N2 interstitial in amorphous Ga2O3, 0 charge state, N2 molecule, neither N coordinated to a metal cation | DFT-r2SCAN (remark: a learned potential made the glass) | N–N bond length 1.093 Å | highest harmonic vibrational frequency of the defect atoms (host fixed) 2402 cm⁻¹ | average Bader charge of those N atoms -0.03 e
clean TiN(100), C atom (bonded to 2 H, O and C) of intact adsorbed EtOH, adsorbate coverage of 0.86 per nm² | RPBE ΔSCF on r2SCAN+rVV10 geometries (remark: not checked against measurements; the hole is probably overscreened in this small cell) | core-level C 1s binding-energy shift (relative to C bonded to 2 H, O and C in gaseous EtOH, after adding the adsorbate-free surface's work function) -1.86 eV
rutile TiO2 with 3 Sc for Ti and 1 interstitial Sc in 16 formula units, lowest arrangement found, stress-free, space group P1, the ideal rutile cell's axes a ≤ b | r2SCAN+rVV10 (remark: this method missed its lab check; the rutile cell can't hold a distortion that may lower it; undoped rutile TiO2 comes out much too soft) | soft-mode frequency along the a axis 174 cm⁻¹ | soft-mode frequency along the b axis 122 cm⁻¹ | soft-mode wavenumber along c 273 cm⁻¹ | fraction of the a-axis ionic permittivity due to the soft mode 0.19 | soft-mode fraction of the ionic dielectric constant along b 0.11 | relative contribution of the soft mode to the lattice dielectric constant along c 0.10
NH overlayer on C54 TiSi2(131) (mixed Si/Ti termination, a < b < c), A = 1.11 nm² | rev-vdW-DF2 (remark: the surface itself rearranges; at best metastable in rev-vdW-DF2; a forced packing, past saturation) | WF at 17.2 per nm² 3.23 eV | average Bader charge per adsorbate at a coverage of 17.2 nm⁻² -1.37 e